First-principles data

DFT (PBEsol) gives the (010) surface of ZrTiN2O (space group Cc) (8.1 Å film) an electron affinity of 4.17 eV. PBE0 predicts that a neutral Se-on-Zn antisite (next to 1 Se and 3 Te) in Zn2SeTe (space group P3m1) (36-atom cell) has a computed widest gap near the Fermi level of 1.934 eV and a computed gap between filled and empty levels of 1.934 eV. Measurements on undoped ZnSe0.5Te0.5 (alloy, F-43m) find a band gap of 2.3 eV. DFT (LDA) predicts that RuNiAl2 (space group P4/mmm) has a density of states within about 0.4 eV of the Fermi level of 0.369 states/eV per atom. DFT (LDA) gives a sheet of CdNiTiTe4 (space group R3m) (2 layers) a cleavage energy of 0.28 J/m². DFT (PBE) predicts that a (100)-oriented HfO2 surface (space group No. 137) (19.5 Å thin film) has an electron affinity of 1.80 eV. In experiments on HfO2 (phase not stated), the electron affinity is 2.5 eV. DFT (r2SCAN) gives a (10-10)-oriented α-Hf surface (13.9 Å thin film) (remark: doubtful: it includes the strain energy of another functional's geometry) a surface energy of 2.09 J/m². DFT (PBE) gives a (11-20)-oriented Sn2GeSeTe2 surface (space group No. 156) (6.5 Å thin film) an electron affinity of 4.15 eV. DFT (PBEsol) predicts that B substituting for Si in epsilon-FeSi (space group P213) (1 in 16) has a net spin moment of the cell of 0.999 μB and a largest spin moment on one atom of 0.146 μB. DFT (PBEsol) predicts that the (010) surface of VWGe2Si2 (space group Cmmm) (16.1 Å film) has a density of states within about 0.2 eV of the Fermi level of 0.488 states/eV per atom. rev-vdW-DF2 predicts that a sheet of GeBiSbTe4 (space group P21/m) (1 layer) has a mean distance to the nearest neighbour of 2.976 Å, a height between the outermost atoms of 11.01 Å, a lattice constant a of 4.299 Å and a lattice constant b of 7.458 Å. DFT (PBE) predicts that a (110)-oriented PdNiAu2 surface (space group No. 123) (8.3 Å thin film) has a net magnetic moment of 0.19 μB per atom. DFT (LDA) predicts that a free-standing 2D crystal of ordered In0.5Ga0.5S (space group No. 156) (2-layer) has an electron affinity of 4.93 eV. DFT (r2SCAN) gives Si3C (space group P-1) a density of states within about 0.4 eV of the Fermi level of 0.097 states/eV per atom. DFT (PBEsol) predicts that a (100)-oriented Ni2Cu3 surface (space group No. 12) (10.8 Å thin film) has a work function of 4.94 eV. PBE+rVV10L+U gives substitutional Bi on the Si site in CrSiTe3 (space group No. 148) (substituted fraction x = 1/6) (remark: doubtful: the moment doesn't fit the electron count, so bands are partly filled on this k-mesh) a net spin moment of the cell of 17.93 μB and a largest spin moment on one atom of 3.605 μB. DFT (r2SCAN) predicts that a (001)-oriented ordered Hf0.2Ti0.8N surface (space group No. 87) (8.7 Å thin film) has a work function of 2.56 eV.